Calculated properties

Q: What does r2SCAN give for HfF4 (C2/c)?
A: The average Hf Bader charge is 2.99 e and the average F Bader charge is -0.75 e.

Q: What does r2SCAN give for CdZn4Se4S (Imm2)?
A: The shear modulus is 27.0 GPa, the Young's modulus is 71.0 GPa, the Poisson's ratio is 0.32, the ρ_calc is 5.17 g/cm3, the bulk modulus is 64.3 GPa and the A^U is 0.86.

Task: estimate the r2SCAN result for Na6SeO6 (R-3).
Answer: volume 12 Å³/atom

Q: What does r2SCAN give for the lanthanum iridium telluride La6Ir3Te (No. 11)?
A: The average La Bader charge is 1.29 e, the average Ir Bader charge is -2.12 e and the average Te Bader charge is -1.39 e.

Task: estimate the r2SCAN result for the Pd-Cu-Al compound PdCuAl3 (No. 156).
Answer: interband ε2 at 3 eV 16 and interband ε2 at 5 eV 6.1

Task: estimate the r2SCAN result for the Co-Ir compound Co4Ir3 (No. 2).
Answer: electron occupation of the 3d subshell per cobalt atom 7.6, centre of gravity of the occupied Co 3d states with respect to the Fermi energy -3.01 eV, electron occupation of the 5d subshell per iridium atom 8.1 and centre of gravity of the occupied Ir 5d states with respect to the Fermi energy -3.40 eV

Task: estimate the r2SCAN result for GdEr4Al15 (R-3m).
Answer: electron occupation of the 5d subshell per gadolinium atom 2.8, centre of gravity of the occupied Gd 5d states with respect to the Fermi energy -2.44 eV, electron occupation of the 4f subshell per gadolinium atom 7.0, centre of gravity of the occupied Gd 4f states with respect to the Fermi energy -4.94 eV, electron occupation of the 5d subshell per erbium atom 2.7 and centre of gravity of the occupied Er 5d states with respect to the Fermi energy -2.46 eV

Task: estimate the r²SCAN+rVV10 result for La4As3Te (Pmmm).
Answer: interband ε2 at 0.5 eV 4.5, interband ε2 at 0.75 eV 1.1, interband ε2 at 1 eV 0.48, interband ε2 at 1.25 eV 0.66, interband ε2 at 1.5 eV 2.0 and interband ε2 at 2 eV 6.5

Task: estimate the r2SCAN result for Hf10C9 (C2/c).
Answer: distance between the nearest hafnium and carbon atoms 2.20 angstrom

Task: estimate the r²SCAN+rVV10 result for C16H18OS (No. 2).
Answer: mean Bader basin volume V_Bader of C 10.6 Å3, mean Bader basin volume V_Bader of H 6.6 Å3, mean Bader basin volume V_Bader of O 18.9 Å3 and mean Bader basin volume V_Bader of S 15.8 Å3

Q: What does HSE06 give for Mn2LiGeO6 (No. 1)?
A: The largest magnitude of the magnetisation integrated over one Mn-centred atomic sphere is 3.33 μB.

Q: What does r²SCAN+U give for CrSrAsO6 (No. 149)?
A: The Pugh's ratio B/G is 2.39, the longitudinal wave velocity is 6.29 km/s, the shear sound velocity is 3.26 km/s, the average sound velocity is 3.65 km/s, the Debye temperature is 468 K and the amorphous limit of the lattice thermal conductivity is 1.3 W/(m·K).

Task: estimate the r2SCAN result for MgAg3Zn8 (P3m1).
Answer: interband ε2 at 0.5 eV 60, interband ε2 at 0.75 eV 46, interband ε2 at 1 eV 46, interband ε2 at 1.25 eV 39, interband ε2 at 1.5 eV 42 and interband ε2 at 2 eV 32

Task: estimate the r2SCAN result for Na3CeSb2S6 (C2/m).
Answer: mean Bader basin volume V_Bader of Na 9.6 Å3, mean Bader basin volume V_Bader of Ce 20.3 Å3, mean Bader basin volume V_Bader of Sb 20.3 Å3 and mean Bader basin volume V_Bader of S 32.1 Å3

Task: estimate the r²SCAN+rVV10 result for the potassium zirconium telluride KZrTe2 (No. 160).
Answer: saturation magnetization 0.015 T and DOS spin polarization at EF 7 %

Task: estimate the HSE06 result for the cesium cadmium iodide Cs3CdI5 (No. 62).
Answer: theoretical bandgap 3.9 eV

Task: estimate the r2SCAN result for LaNi3Pt2 (Cmmm).
Answer: average imaginary part of the interband relative permittivity (800–2500 nm) 42

Task: estimate the r2SCAN result for the titanium tantalum indium carbide TiTaInC (No. 187).
Answer: ΔEf -0.7 eV/atom

Task: estimate the r2SCAN result for the calcium zirconium arsenide CaZrAs2 (No. 160).
Answer: ΔEf -1.3 eV/atom

Q: What does r²SCAN shifted to the HSE06 gap give for the silver scandium sulfide AgScS2 (No. 156)?
A: The long-wavelength refractive index is 2.60, the electronic contribution to the dielectric constant is 6.75, the index of refraction at 589 nm is 2.81, the optical birefringence (λ → ∞) is 0.085, the birefringence at a wavelength of 589 nm is 0.119 and the νd is 8.5.

Q: What does r2SCAN give for the calcium platinum copper germanide CaPtCuGe2 (No. 119)?
A: The volume is 18 Å³/atom.

Task: estimate the r²SCAN+rVV10 result for Th4Sb2AsP (No. 10).
Answer: density of states at the Fermi energy 0.41 per eV per atom

Q: What does r2SCAN give for the Zr-Rh-Ag compound Zr3Rh2Ag (No. 123)?
A: The interband ε2 at 3 eV is 9.0 and the interband ε2 at 5 eV is 9.6.

Task: estimate the r2SCAN result for the Y-Pt-Ga compound Y2Pt4Ga5 (No. 69).
Answer: mean Bader basin volume V_Bader of Y 15.8 Å3, mean Bader basin volume V_Bader of Pt 23.1 Å3 and mean Bader basin volume V_Bader of Ga 15.2 Å3